Fe (iron) in Im3̄m, bound vacancy–hydrogen pair, ferromagnetic state, H–Fe coordination number 5, including the cost of creating the vacancy, H from gaseous H₂
functional: RPBE
remark: not checked against measurements
dissolution energy neglecting zero-point vibrations: 1.78 eV
E_sol (with ZPE): 1.78 eV